{"formula": "amorphous InGaZnO4", "case": "Zn atom (neighbours O at 1.91, 2.10, 2.13, 2.16 and 2.18 Å; nearest metal Ga at 2.81 Å; 2.59 Å from the defect) at interstitial H (charge 0; as H on metal; nearest metals Zn at 2.0 Å, Ga at 2.3 Å, Ga at 2.5 Å, Zn at 2.6 Å and Zn at 2.7 Å)", "xc": "r2SCAN", "remark": "a learned potential made the glass; the structure isn't a minimum in HSE06; the isotropic part lacks core polarization; this form is never the stable one in HSE06", "A_iso(⁶⁷Zn) [MHz]": -10.0, "principal value of A(⁶⁷Zn) with the smallest magnitude [MHz]": -9.3, "⁶⁷Zn hyperfine principal value (intermediate in magnitude) [MHz]": -9.9, "principal ⁶⁷Zn hyperfine coupling constant of largest magnitude [MHz]": -10.7}
{"formula": "CH3C(CH)NCCH3 adspecies on the Si termination of CoSi2(111)", "xc": "optB88-vdW//rev-vdW-DF2", "remark": "the same calculation in rev-vdW-DF2 missed its lab check", "ΔE_f (vs. CH4(g), NH3(g), H2(g)) [eV]": 4.84}